{"formula": "amorphous In-Ga-Zn oxide (In:Ga:Zn = 1:3:2)", "case": "O atom (neighbours Ga at 1.78 Å (which has 4 O), In at 2.04 Å (5 O), In at 2.13 Å (5 O)), defect-free, quenched sample 8, 1 eV broadening, energy scale calibrated to ZnO's measured peak", "xc": "r²SCAN with half a core hole", "remark": "such values missed their lab check; a learned potential made the glass", "oxygen K-edge XAS onset (0.25 Mb cross-section threshold) [eV]": 531.97, "intensity-weighted mean energy of the O K-edge absorption (528–548 eV) [eV]": 539.19, "energy of the 1st of 2 peaks in the oxygen K-edge X-ray absorption spectrum [eV]": 534.4, "position of the 2nd of 2 oxygen K-edge absorption peaks [eV]": 538.2}
{"formula": "gamma-indium(II) selenide", "sg": "R3m, #160", "case": "Ni interstitial defect", "xc": "r²SCAN+rVV10", "Bader charge on Ni for defect charge state q = +1 [e]": 0.03, "Bader charge on Ni for defect charge state q = 0 [e]": -0.11}
{"formula": "a single Ni adatom at a close-packed step of Ni(100)", "xc": "r²SCAN+rVV10", "remark": "this method missed its lab check on barriers", "energy barrier for adatom hops across the upper terrace [eV]": 0.741, "diffusion barrier for hopping along the lower step edge [eV]": 0.515, "activation energy for hopping down over the step edge, starting at the upper edge [eV]": 1.211, "Ehrlich–Schwoebel barrier for hopping (step-descent saddle energy minus terrace saddle energy) [eV]": 0.570, "step-descent barrier by exchange, from the upper step edge [eV]": 0.884, "additional step-edge barrier for exchange descent, taken as descent saddle energy minus terrace saddle energy [eV]": 0.242}
{"formula": "reaction SiHCl3* → SiHCl2* + Cl* on Si-terminated TaSi2(10-12) precovered with 3.9 N(CH3)2 per nm²", "case": "in-plane cell area 1.53 nm²", "xc": "rev-vdW-DF2", "remark": "not checked against measurements; the layer rearranges into a higher form than its reference, and a lower one may exist", "ΔE_rxn (species adsorbed separately) [eV]": -0.17}
{"formula": "transition state in the aqueous oxidation of the Ge-Ge bond of GeH3-GeH3 (a cluster model of germanium) by peracetic acid", "case": "3 further explicit waters, etchant at 1 mol/L, one-step oxidation; at this point: 2 Ge-O bonds form, Ge-Ge breaks, O-O breaks and H transfer", "xc": "B3LYP-D4/C-PCM", "interatomic distance r(Ge-Ge) for the bond to the departing group [Å]": 2.596, "abs(ν_imag) [cm^-1]": 547, "length of the forming Ge–O bond [Å]": 2.401, "angle θ between the incipient bond and the bond to the leaving group (LG) [degrees]": 57}
{"formula": "h-BN", "sg": "P63/mmc", "case": "B on N's site next to interstitial H, at the measured lattice, charge 0, spin 1/2, about Cs symmetry, nucleus: B with 1 H at 1.38 Å, 2 N at 1.43 Å and 1 B at 1.69 Å, 1.69 Å from the atom with the most spin", "xc": "HSE06 hybrid DFT", "remark": "in a test radical the isotropic part was over 25% off the all-electron value", "a_iso(¹¹B) [MHz]": 121, "A_dip(¹¹B) (A∥ = A_iso + 2A_dip) [MHz]": 20.2}
{"formula": "alpha-aluminium oxide", "sg": "R-3c, #167", "case": "defect pair of Mg at the Al position and C at the Al position, charge +1, spin 1/2, about C1 symmetry, nucleus: Al with 6 O at 1.82 to 1.99 Å, 1.82 Å from the atom with the most spin", "xc": "DD-PBE0 on HSE06 geometries", "e²qQ/h of ²⁷Al [MHz]": -3.20, "integrated spin magnetization in the atom's Voronoi volume [electrons]": -0.007}
{"formula": "bulk AlF3", "sg": "R-3c", "case": "etch reaction AlF3(s) + 3 CH3COOH(g) → Al(CH3COO)3(g) + 3 HF(g)", "xc": "r²SCAN+rVV10", "net reaction energy per atom removed [eV]": 2.99}
{"formula": "wurtzite zinc(II) oxide", "case": "defect pair of a H interstitial defect and Sn at the Zn position, net magnetization 0 μB (q = +3), 1 μB (q = +2), metastable geometry for q = +3", "xc": "DD-r²SCAN", "remark": "one charge is never the lowest (negative U); the pair isn't bound at some charges; from an extrapolated curve; such values missed their lab check", "lattice relaxation energy in charge state +2, starting from the relaxed structure of charge state +3 [eV]": 0.95}
{"formula": "β-trisilicon tetranitride", "case": "defect pair of B at the Si position and Al at the Si position, Q = -1, S = 1/2, point group ~Cs", "xc": "HSE06 hybrid DFT", "sum of Al atomic spin populations [electrons]": 0.00, "sum of B atomic spin populations [electrons]": -0.01, "sum of N atomic spin populations [electrons]": 1.00, "sum of Si atomic spin populations [electrons]": 0.01}
{"formula": "monoclinic hafnium dioxide", "sg": "P21/c, #14", "case": "defect pair of a H interstitial defect and La at the Hf position, lowest-energy configuration for each charge state", "xc": "DD-r²SCAN", "remark": "not checked against measurements", "relaxation volume in charge state -2 with the Fermi level at the valence band maximum [Å^3]": 17.1, "Ω_rel for q = -2 with EF at the conduction-band minimum [Å^3]": 14.6, "change in formation energy per unit tensile biaxial strain in the (001) plane for charge state -2 with the Fermi level at the valence band maximum [meV/%]": -260, "linear coefficient of E_f(ε) for uniaxial stress in the [100] direction, ε > 0 in tension, charge state -2, εF at the VBM [meV/%]": -141}
{"formula": "pristine NiAl(110)", "case": "ordered monolayer of the carboxylic acid C19H38O2 (R-COOH → RCOO* + ½ H2, R = octadecyl), coverage 3.46 molecules nm⁻², 2 per surface cell", "xc": "rev-vdW-DF2", "remark": "this kind of calculation missed its lab check", "ML thickness (top atom of uncoated substrate to top atom of film, leaving out H) [Å]": 17.0}
{"formula": "amorphous GeS2", "case": "reaction S-S + H2O → S-OH + H-S of one molecule with one S-S bond, at one 2.06 Å bond picked for a low transition state, with the attacked S bonded to 1 S and 1 Ge, and the leaving S to 1 S and 1 Ge at an angle of 106° to the bond", "xc": "rev-vdW-DF2 on r²SCAN+rVV10 geometries", "remark": "barely checked against measurements; a learned potential made the glass; other bonds change too; probably about 0.2 eV too low, to judge by coupled cluster on molecules", "ETS (vs. free gas + empty glass) [eV]": 1.64, "transition-state energy above the molecule's lowest state beside the bond [eV]": 1.84}
{"formula": "pristine CoSi2(111) terminated by a complete Si–Co–Si triple layer", "case": "C atom (bonded to H, 2 C and Zr) of intact adsorbed ZrCp(NMe2)3, coverage 0.91 × 10¹⁴ cm⁻²", "xc": "RPBE ΔSCF on r²SCAN+rVV10 geometries", "remark": "not checked against measurements; partly dissociated, with a bond stretched by over 18%; a charge-transfer final state, so the main line may lie higher", "core-level C 1s binding-energy shift (relative to C bonded to H, 2 C and Zr in gaseous ZrCp(NMe2)3, after adding the adsorbate-free surface's work function) [eV]": -0.71}
{"formula": "pristine AlN(10-10)", "case": "ordered monolayer of the carboxylic acid C12H22O2 (R-COOH → RCOO* + H*, R = undec-10-enyl, H* on a surface anion), coverage 2.59 molecules nm⁻², 2 per surface cell", "xc": "rev-vdW-DF2", "total number of gauche linkages in the tails [per cell]": 2, "mean number of adsorbate–substrate bonds [per molecule]": 2, "mean bond length between adsorbate O and surface Al [Å]": 1.88}
{"formula": "amorphous oxide of In and Ga in the atomic ratio 1:1", "case": "In atom (neighbours O at 2.11, 2.11, 2.13, 2.17, 2.27 and 2.37 Å; nearest metal In at 3.16 Å; 4.71 Å from the defect) at an O vacancy holding one H (charge 0; as H on metal; the missing O was bonded to 2 In and 1 Ga; nearest metals Ga at 2.0 Å, In at 2.0 Å, In at 2.1 Å, In at 3.7 Å and Ga at 3.7 Å)", "xc": "LAK on r²SCAN geometries", "remark": "a learned potential made the glass; it may ionize in a larger cell; this form is never the stable one in HSE06", "s contribution to the local spin moment in the PAW sphere [electrons]": 0.005, "p contribution to the atom's net spin in its projector augmented-wave (PAW) sphere [electrons]": 0.001, "d-projected spin population within the atomic PAW sphere [electrons]": 0.001}